DFT results

formula, case, method, remark, result
amorphous In-Ga-Zn oxide (In:Ga:Zn = 3:1:2), "O atom (bonded to 3 In and 1 Zn at 1.98 to 2.23 Å), defect-free, quenched sample 1", DFT (r2SCAN), such values missed their lab check; a learned potential made the glass, quadrupole coupling C_Q of ¹⁷O 2.22 MHz; field-gradient asymmetry η 0.50
amorphous InGaZnO4 (cooled at 270 K/ps), "O atom (bonded to 1 In, 1 Ga and 1 Zn; 3.04 Å from the defect) at interstitial H (charge -1; as a hydroxyl; nearest metals Zn at 2.5 Å, In at 2.5 Å, In at 2.7 Å, Zn at 2.7 Å and Zn at 2.8 Å)", HSE06 on r²SCAN geometries, "such values missed their lab check; a learned potential made the glass; the structure isn't a minimum in HSE06; it may ionize in a larger cell; metals trap two of the electrons, and in HSE06 such forms are almost never as stable as charge +1; includes a lasting rearrangement of the glass", quadrupole coupling C_Q of ¹⁷O 5.12 MHz
a-InGaZnO (In:Ga:Zn = 2:1:2), "O atom (bonded to 1 In and 2 Ga; 3.03 Å from the defect) at interstitial H (charge -1; as H on metal; nearest metals Ga at 1.6 Å, Ga at 2.1 Å, Zn at 2.9 Å, Ga at 3.2 Å and Ga at 3.2 Å)", LAK on r²SCAN geometries, "such values missed their lab check; a learned potential made the glass; usually not the lowest form at this charge; the sign means little, as η is near 1", quadrupole coupling C_Q of ¹⁷O 4.50 MHz
a-InGaZnO (In:Ga:Zn = 4:2:3), "O atom (bonded to 3 In and 1 Zn; 3.79 Å from the defect) at an O vacancy (charge +2; the missing O was bonded to 1 In, 1 Ga and 1 Zn; nearest metals Zn at 2.1 Å, Ga at 2.4 Å, In at 2.5 Å, In at 3.0 Å and Zn at 3.0 Å)", HSE06 on r²SCAN geometries, such values missed their lab check; a learned potential made the glass, quadrupole coupling C_Q of ¹⁷O 4.15 MHz
amorphous In-Ga-Zn oxide (In:Ga:Zn = 1:1:2), "O atom (bonded to 3 In and 1 Zn at 1.98 to 2.30 Å), defect-free, quenched sample 4", DFT (r2SCAN), such values missed their lab check; a learned potential made the glass, quadrupole coupling C_Q of ¹⁷O 3.35 MHz; field-gradient asymmetry η 0.54
a-InGaZnO (In:Ga:Zn = 1:1:4), "O atom (bonded to 1 In and 3 Zn; 3.91 Å from the defect) at an O vacancy (charge +2; the missing O was bonded to 1 In and 3 Zn; nearest metals Zn at 1.9 Å, Zn at 2.1 Å, In at 2.2 Å, Zn at 2.5 Å and Zn at 3.6 Å)", LAK on r²SCAN geometries, such values missed their lab check; a learned potential made the glass, quadrupole coupling C_Q of ¹⁷O -3.72 MHz
a-In2O3, "O atom (bonded to 4 In at 2.15 to 2.37 Å), quenched structure 2, no defects", LAK on r²SCAN geometries, such values missed their lab check; a learned potential made the glass, quadrupole coupling C_Q of ¹⁷O -1.22 MHz
amorphous In-Ga-Zn oxide (In:Ga:Zn = 2:1:1), "O atom (bonded to 1 In, 1 Ga and 2 Zn; to 1 In, 1 Ga and 1 Zn without the defect; 3.30 Å from the defect) at interstitial H (charge +1; as a hydroxyl; nearest metals Zn at 2.5 Å, Ga at 2.5 Å, In at 2.6 Å, Ga at 2.7 Å and In at 2.8 Å)", DFT (r2SCAN), such values missed their lab check; a learned potential made the glass, quadrupole coupling C_Q of ¹⁷O 4.09 MHz; field-gradient asymmetry η 0.41
a-InGaZnO (In:Ga:Zn = 1:3:2), "O atom (bonded to 1 In and 3 Zn at 1.95 to 2.12 Å), quenched structure 7, no defects", LAK on r²SCAN geometries, "such values missed their lab check; a learned potential made the glass; the sign means little, as η is near 1", quadrupole coupling C_Q of ¹⁷O 2.11 MHz
a-InGaZnO (In:Ga:Zn = 1:2:1), "O atom (bonded to 2 Ga and 1 Zn; 3.35 Å from the defect) at interstitial H (charge -1; as a hydroxyl; nearest metals Ga at 2.3 Å, Zn at 2.3 Å, In at 2.6 Å, Ga at 2.8 Å and Ga at 3.0 Å)", HSE06 on r²SCAN geometries, "such values missed their lab check; a learned potential made the glass; it may ionize in a larger cell; metals trap two of the electrons, and in HSE06 such forms are almost never as stable as charge +1", quadrupole coupling C_Q of ¹⁷O 4.40 MHz
amorphous In-Ga oxide (In:Ga = 2:1), "O atom (bonded to 1 In and 2 Ga; to 1 In and 3 Ga without the defect; 3.64 Å from the defect) at interstitial H (charge -1; as a hydroxyl; nearest metals In at 2.4 Å, In at 2.5 Å, In at 2.6 Å, Ga at 2.8 Å and In at 3.1 Å)", LAK on r²SCAN geometries, "such values missed their lab check; a learned potential made the glass; the structure isn't a minimum in HSE06; it may ionize in a larger cell; metals trap two of the electrons, and in HSE06 such forms are almost never as stable as charge +1", quadrupole coupling C_Q of ¹⁷O -2.80 MHz
a-InGaZnO (In:Ga:Zn = 5:1:6), "O atom (bonded to 1 Ga and 3 Zn; 3.49 Å from the defect) at interstitial H (charge +1; as a hydroxyl; nearest metals Zn at 2.5 Å, In at 2.6 Å, In at 2.7 Å, In at 3.1 Å and Ga at 3.2 Å)", LAK on r²SCAN geometries, such values missed their lab check; a learned potential made the glass, quadrupole coupling C_Q of ¹⁷O -2.17 MHz